compound & symmetry & functional & bulk modulus B$_{0}$ [GPa] \\
\hline
InSb2Se4 & R-3m & r2SCAN+rVV10 & 37 \\